Calculations on a thin film exposing the (110) face of LiI (~10 Å thick, outermost Li replaced by Ag) with r2SCAN+D3(BJ) yield an electron affinity (EA) of 3.81 eV.

With DFT-LDA, we obtain for A15 Nb3Ge (remark: doubtful) a density of states N(E) averaged over approximately E_F ± 0.4 eV of 1.060 states/eV per atom.

With DFT-LDA, we obtain for the (11-20) surface of Mg2Sn2As3 [R3m] (10.1 Å film) a work function of 4.45 eV.

Calculations on a two-dimensional structure of Mn2PAsS6 [Cm] (1-layer slab) with PBE+D2 (remark: doubtful: it includes the strain energy of another functional's geometry) yield a ΔH_f of -0.32 eV atom⁻¹.

With GGA-PBE, we obtain for RuRh2Al3 [P-3m1] a density of states N(E) averaged over approximately E_F ± 0.4 eV of 0.216 states/eV per atom, a G_H of 117.3 GPa, a Young's modulus (Voigt–Reuss–Hill average) of 294.7 GPa, an ω_max(Γ) of the simulation cell of 321.7 1/cm, an isotropically averaged Drude plasma energy of 5.196 eV and an in-plane Drude plasma frequency of 5.421 eV.

With LDA (VWN), we obtain for a neutral vacant Sb site (VSb) in NaBeSb [P63/mmc] (24-atom simulation cell, -1.6% equibiaxial strain parallel to (0001)) (remark: doubtful) a total magnetic moment per cell of 0.000 Bohr magnetons and a largest local magnetic moment (spin contribution) of 0.000 Bohr magnetons.

With r²SCAN, we obtain for a neutral vacant Sn site (VSn) in ordered Sn0.25Si0.75 [R3m] (supercell of 28 atoms) a mean outward NN displacement Δr around the defect of -0.495 Å and a largest atomic shift in the host crystal of 0.685 Å.

With GGA-PBEsol, we obtain for a neutral vacant Na site (VNa) in Na2CdCl4 [Pbam] (supercell of 28 atoms) (remark: doubtful: the moment doesn't fit the electron count, so bands are partly filled on this k-mesh) a total magnetic moment per cell of 0.789 Bohr magnetons and a largest local magnetic moment (spin contribution) of 0.056 Bohr magnetons.